Simulation summary

CoNiSi₂ [No. 4], -1.2% strain applied along the [100] axis; GGA-PBEsol; cell parameter a 4.360 Å; b lattice parameter 4.437 Å; c 4.442 Å; D_calc 6.717 g/cm3; average nearest-neighbor distance ⟨dNN⟩ 2.314 Å; minimum first-shell coordination distance d_min of Ni 2.327 Å
NbW₂C₃ [No. 194]; r²SCAN (remark: doubtful); DOS near EF (about ±0.4 eV) 0.282 states/eV per atom